DFT results

amorphous InGaZnO4, In atom (neighbours O at 2.06, 2.08, 2.19 and 2.27 Å; H at 1.85 Å; nearest metal In at 3.13 Å; 1.85 Å from the defect) at an O vacancy holding two H (charge +2; as one H on metal and a hydroxyl; the missing O was bonded to 2 In and 1 Zn; nearest metals In at 2.0 Å, In at 2.3 Å, Zn at 2.7 Å, Ga at 3.4 Å and Ga at 3.6 Å)
functional: HSE06 on r²SCAN geometries
remark: such values missed their lab check, which had only other elements; a learned potential made the glass; the structure isn't a minimum in HSE06
indium-115 quadrupolar coupling C_Q: -173 MHz
asymmetry parameter η of the electric field gradient tensor: 0.47

amorphous indium gallium zinc oxide with an atomic ratio of In:Ga:Zn = 2:2:1, In atom (bonded to 5 O at 2.00 to 2.29 Å), defect-free, quenched sample 7
functional: HSE06 on r²SCAN geometries
remark: such values missed their lab check, which had only other elements; a learned potential made the glass
indium-115 quadrupolar coupling C_Q: -427 MHz

non-crystalline In2O3, In atom (bonded to 5 O and 1 H; to 5 O without the defect; 2.23 Å from the defect) at interstitial H (charge -1; as H on metal; nearest metals In at 1.8 Å, In at 2.2 Å, In at 2.8 Å, In at 3.4 Å and In at 3.5 Å)
functional: LAK on r²SCAN geometries
remark: such values missed their lab check, which had only other elements; a learned potential made the glass; usually not the lowest form at this charge; the sign means little, as η is near 1
indium-115 quadrupolar coupling C_Q: -162 MHz

amorphous In-Ga-Zn oxide (In:Ga:Zn = 4:1:1), In atom (neighbours O at 2.08, 2.11, 2.17, 2.21 and 2.25 Å; nearest metal Zn at 3.15 Å; 2.44 Å from the defect) at an O vacancy (charge +2; the missing O was bonded to 3 In and 1 Zn; nearest metals Zn at 2.1 Å, In at 2.4 Å, In at 2.7 Å, In at 2.8 Å and Ga at 3.2 Å)
functional: r2SCAN
remark: such values missed their lab check, which had only other elements; a learned potential made the glass; includes a lasting rearrangement of the glass
indium-115 quadrupolar coupling C_Q: 309 MHz
asymmetry parameter η of the electric field gradient tensor: 0.34

amorphous indium gallium zinc oxide with an atomic ratio of In:Ga:Zn = 10:1:1, In atom (bonded to 6 O; 3.70 Å from the defect) at interstitial H (charge -1; as H on metal; nearest metals In at 1.8 Å, In at 2.1 Å, In at 2.8 Å, In at 2.8 Å and In at 2.8 Å)
functional: LAK on r²SCAN geometries
remark: such values missed their lab check, which had only other elements; a learned potential made the glass; usually not the lowest form at this charge
indium-115 quadrupolar coupling C_Q: 184 MHz

amorphous indium gallium zinc oxide with an atomic ratio of In:Ga:Zn = 2:1:1, In atom (bonded to 5 O; 3.30 Å from the defect) at interstitial H (charge +1; as a hydroxyl; nearest metals Ga at 2.5 Å, In at 2.7 Å, In at 3.0 Å, In at 3.3 Å and Zn at 3.5 Å)
functional: LAK on r²SCAN geometries
remark: such values missed their lab check, which had only other elements; a learned potential made the glass
indium-115 quadrupolar coupling C_Q: 223 MHz

a-InGaO (In:Ga = 3:1), In atom (bonded to 5 O at 2.04 to 2.22 Å), defect-free, quenched sample 1
functional: r²SCAN with semicore states
remark: such values missed their lab check, which had only other elements; a learned potential made the glass
indium-115 quadrupolar coupling C_Q: -219 MHz